First-principles data

B interstitial diffusion within the plane of the Σ3 (111)[1-10] symmetric tilt GB in CsCl-type RhAl by PBEsol (remark: not checked against measurements) -> segregation energy from the same defect in bulk RhAl (negative if bound) -3.32 eV